Simulation summary

Ca2 Hf3 O8 (space group No. 12) by PBEsol => formation energy per atom -3.48 eV atom⁻¹
CsGaH2 (space group P21/m) by r²SCAN => ρ 3.767 g/cm3
Ag2 O4 Se1(001) surface (space group No. 70), d_slab = 6.3 Å by BLYP+D3(BJ) => conduction band minimum below the vacuum level 5.09 eV
Ac2 At2 Sn1, point defect As_Sn in a sheet, 1 of 7 replaced by r²SCAN => unit cell dimension a 4.822 angstrom, vertical distance between the top and bottom atoms 8.054 angstrom, mean distance between the dopant and its 6 nearest neighbours 3.268 angstrom, relative variation of the area per atom -1.851 %
S1 Sb3 Y4 (space group No. 65), point defect Y_i^{0}, supercell of 32 atoms by r²SCAN => max. displacement of host atoms 1.441 angstrom
As1 Br2 I1 Zn3 (space group No. 6), point defect V_Br^{0} (3-fold site), pure-element reservoirs, 28-atom supercell by PET-MAD-S 1.6 (machine-learned potential) => defect formation enthalpy ΔHf 3.15 eV
Ga2 In2 S3 Te1 (space group No. 6), point defect Pb_In (6-fold site), 1 of 8 replaced by r2SCAN+rVV10 => total magnetic moment per cell 1 μB, highest spin moment of any atom 0.149 μB
Co5 Ir1 Sc6(010) surface (space group No. 65), d_slab = 19.7 Å by r2SCAN+rVV10 (remark: doubtful: it includes the strain energy of another functional's geometry) => surface energy γ 2.08 J/m2
Zn2WMoN4 (space group P-6m2), (11-20) surface, 5.8 Å film by rev-vdW-DF2 (remark: doubtful: it includes the strain energy of another functional's geometry) => surface energy γ 2.69 J/m2
Al4 Co2 Cu1 Ni1 (space group No. 25), point defect Ru_Co (site 1 of 2), 1 of 8 replaced by PBEsol => substitution energy -0.23 eV
Co7 Fe1 (space group No. 225), point defect Ru_Fe, 1 of 4 replaced by r²SCAN (remark: doubtful) => total magnetic moment per cell 61.26 μB
Ga4 Pd8 Y1 (space group No. 12), point defect In_Ga, 1 of 8 replaced by r²SCAN => electronic density of states near the Fermi level (within about 0.4 eV) 0.392 states/eV per atom
Al1 Ga3 In4 Sb8 (space group No. 8), point defect Si_Ga (site 2 of 3), 1 of 6 replaced by MACE-MPA-0 (machine-learned potential) => substitution energy 1.12 eV
RhTeBr, neutral Rh vacancy in a sheet, 36-atom cell by r²SCAN => computed largest eigenvalue gap in the neighborhood of the Fermi level 0.325 eV, computed E_gap (HOMO-LUMO) 0.000 eV
Ga8 Ru1 Zr2 (space group No. 123), point defect Sn_Ga (site 2 of 3), 1 of 32 replaced by r²SCAN => substitution energy 0.79 eV
Al1 Ti3(10-10) surface (space group No. 194), d_slab = 4.9 Å by rVV10 => work function Φ 3.81 eV
1T-PtS2, vanadium dopant on a platinum site, V doping level: 16.7% by r2SCAN+D3(BJ) => computed E_gap (HOMO-LUMO) 0.000 eV
NiTi (space group P21/m), (001) surface, 13.9 Å film by r²SCAN => surface energy γ 1.87 J/m2
Mo1 P1 (space group No. 156), point defect Y_Mo, 1 of 18 replaced by HISS => electronic density of states near the Fermi level (within about 0.4 eV) 0.318 states/eV per atom
L12 TaCo3 (space group No. 221), point defect Si_Co, 1 of 24 replaced by optB86b-vdW => electronic density of states near the Fermi level (within about 0.4 eV) 0.924 states/eV per atom
Bi1 La3 N1 P1(010) surface (space group No. 11), d_slab = 8.6 Å by r²SCAN => surface energy γ 0.93 J/m2
BaMnO3 (space group R3m) by AK13 => computed largest eigenvalue gap in the neighborhood of the Fermi level 2.152 eV, computed E_gap (HOMO-LUMO) 2.152 eV
La3 P1 Se2 (space group No. 71) by PBEsol => bulk elastic modulus 78 GPa
C5 Hf2 Ti6 (space group No. 8), point defect V_C^{0} (site 1 of 4), pure-element reservoirs, 26-atom supercell by HSE06 (remark: doubtful: it includes the strain energy of another functional's geometry) => defect formation enthalpy ΔHf 3.30 eV
As3 Nb4 P3 Ta2 (space group No. 1), point defect Hf_Nb (site 3 of 4), 1 of 16 replaced by r²SCAN => unit cell dimension a 3.392 angstrom, unit cell dimension b 3.396 angstrom, lattice parameter c 17.63 angstrom, mean distance between the dopant and its 6 nearest neighbours 2.638 angstrom, relative change in mean atomic volume 0.472 %
open-framework Si (Si24), point defect Rh_Si (site 3 of 3), 1 of 36 replaced by r²SCAN => total magnetic moment per cell 1 μB, highest spin moment of any atom 0.125 μB
Pb8Se5Te3 (space group C2/m), Sb substituting for Te (site 1 of 2), 1 in 9 by r2SCAN+rVV10 => substitution energy 1.62 eV
Al1 Pd2 Y2 (space group No. 127) by PBEsol => V/N 20.5 Å^3/atom
ordered NbW0.5Mo0.5(110) surface (space group No. 123), d_slab = 9.0 Å by r2SCAN+rVV10 => electronic density of states near the Fermi level (within about 0.2 eV) 0.854 states/eV per atom
Al3 Sn1 V12 (space group No. 47), point defect v_V^{0} (site 1 of 5), pure-element reservoirs, 32-atom supercell by r2SCAN+SOC (remark: doubtful: it includes the strain energy of another functional's geometry) => defect formation enthalpy ΔHf 2.56 eV
ordered WS0.5Se1.5 (space group No. 156) by GFN1-xTB (tight binding) (remark: doubtful: it relaxed to a cell whose proportions differ from the given one's by over 8%) => computed largest eigenvalue gap in the neighborhood of the Fermi level 1.041 eV, computed E_gap (HOMO-LUMO) 1.041 eV
Si1 Ta7 (space group No. 139) by r²SCAN => ρ 15.31 g/cm3, avg. NN distance rNN 2.829 angstrom, avg. distance from Si to its 8 NNs 2.831 angstrom